First-principles data

orthorhombic Ga5Co2Sr [Immm, No. 71]
functional: r²SCAN
frequency of the lowest Γ-point optical mode (negative values denote imaginary frequencies): 22.72 cm⁻¹

orthorhombic Ta4Hf [Fmmm, No. 69]
functional: SevenNet-0 (machine-learned potential)
frequency of the lowest Γ-point optical mode (negative values denote imaginary frequencies): 26.59 cm⁻¹

trigonal Cr3Ti3CN5 [P3m1, No. 156]
functional: MACE-MPA-0 (machine-learned potential)
frequency of the lowest Γ-point optical mode (negative values denote imaginary frequencies): -37.84 cm⁻¹

KAlHf2O6 [Amm2]
functional: PET-OMat-S (machine-learned potential)
frequency of the lowest Γ-point optical mode (negative values denote imaginary frequencies): 33.40 cm⁻¹

rhombohedral BiSnCa2O6 [R3, No. 146]
functional: MACE-MPA-0 (machine-learned potential)
frequency of the lowest Γ-point optical mode (negative values denote imaginary frequencies): 141.3 cm⁻¹

tetragonal AlFe2Ta [P4/mmm, No. 123]
functional: GGA-PBEsol
frequency of the lowest Γ-point optical mode (negative values denote imaginary frequencies): 152.4 cm⁻¹

orthorhombic NiZr2Si2 [Immm, No. 71]
functional: PET-OMat-S (machine-learned potential)
frequency of the lowest Γ-point optical mode (negative values denote imaginary frequencies): 152.8 cm⁻¹

trigonal AlGa2As2P [P3m1, No. 156]
functional: GAM
frequency of the lowest Γ-point optical mode (negative values denote imaginary frequencies): 45.39 cm⁻¹

rock-salt yttrium(III) nitride [Fm-3m, No. 225], biaxial ε∥ = -1.6%, (110) plane
functional: SOGGA
frequency of the lowest Γ-point optical mode (negative values denote imaginary frequencies): 175.6 cm⁻¹

tetragonal CdFe2Si [P4/mmm, No. 123]
functional: r²SCAN
remark: doubtful: it relaxed to a cell whose proportions differ from the given one's by over 8%
frequency of the lowest Γ-point optical mode (negative values denote imaginary frequencies): 105.5 cm⁻¹

trigonal Ag3Pt4Rh [P3m1, No. 156]
functional: MACE-MPA-0 (machine-learned potential)
frequency of the lowest Γ-point optical mode (negative values denote imaginary frequencies): 17.41 cm⁻¹

tetragonal Cr4N3 [I4/mmm, No. 139]
functional: SevenNet-0 (machine-learned potential)
frequency of the lowest Γ-point optical mode (negative values denote imaginary frequencies): 103.4 cm⁻¹

hexagonal Sc5C3N [P63mc, No. 186]
functional: GGA-PBEsol
frequency of the lowest Γ-point optical mode (negative values denote imaginary frequencies): 36.97 cm⁻¹

monoclinic C5H11NO2 [P21/c, No. 14], under 6 GPa
functional: r2SCAN+D3(BJ)
frequency of the lowest Γ-point optical mode (negative values denote imaginary frequencies): 60.39 cm⁻¹

tetragonal Ni2Pd2Co3Mn [P-4m2, No. 115]
functional: GGA-PBEsol
frequency of the lowest Γ-point optical mode (negative values denote imaginary frequencies): 120.9 cm⁻¹

cubic Mo15Ta [Pm-3m, No. 221]
functional: GGA-PBEsol
frequency of the lowest Γ-point optical mode (negative values denote imaginary frequencies): 132.5 cm⁻¹

tetragonal Au7Cr [P4/mmm, No. 123]
functional: PET-OMat-S (machine-learned potential)
frequency of the lowest Γ-point optical mode (negative values denote imaginary frequencies): 52.86 cm⁻¹

rhombohedral InPt3Sc4 [R-3m, No. 166]
functional: HSE
frequency of the lowest Γ-point optical mode (negative values denote imaginary frequencies): -35.64 cm⁻¹

SrRuNi3O8 [R-3m]
functional: SevenNet-0 (machine-learned potential)
frequency of the lowest Γ-point optical mode (negative values denote imaginary frequencies): -153.8 cm⁻¹

rhombohedral Pb3La4 [R-3, No. 148]
functional: r²SCAN
remark: doubtful
frequency of the lowest Γ-point optical mode (negative values denote imaginary frequencies): -31.24 cm⁻¹

rosiaite-type nickel(II) antimonate [P-31m, No. 162]
functional: PET-OMat-S (machine-learned potential)
frequency of the lowest Γ-point optical mode (negative values denote imaginary frequencies): 117.2 cm⁻¹

orthorhombic GaAgPd4 [Cmmm, No. 65]
functional: MACE-MPA-0 (machine-learned potential)
frequency of the lowest Γ-point optical mode (negative values denote imaginary frequencies): 92.44 cm⁻¹

cubic WYF6 [Fm-3m, No. 225]
functional: GGA-PBEsol
remark: doubtful: two programs disagree under PBEsol
frequency of the lowest Γ-point optical mode (negative values denote imaginary frequencies): 56.95 cm⁻¹

rhombohedral Ac2SH4 [R-3m, No. 166]
functional: SevenNet-0 (machine-learned potential)
frequency of the lowest Γ-point optical mode (negative values denote imaginary frequencies): 55.15 cm⁻¹